First-principles data

Crystal & Symmetry & Functional & Remark & Excess enthalpy over a mechanical mixture of I4/mmm VRu₈ and I4/mmm VCu₈ [meV atom⁻¹] \\
\hline
VCu3Ru5 & Imm2 & MACE-MPA-0 (machine-learned potential) & doubtful: the cell and its end members may not have kept one structure & 32.47 \\